Simulation summary

When CaLaAuCu [F-43m] is calculated with PET-OMAD-S (machine-learned potential) (remark: without LO-TO splitting), the highest zone-center phonon frequency is 170 cm-1.
When Be2Zn2STe3 [R3m] (+2.25% shear strain between [11-20] and [0001]) is calculated with r²SCAN, the energy relative to the unstrained cell is 1.114 meV/atom and the shear stress is 0.681 GPa.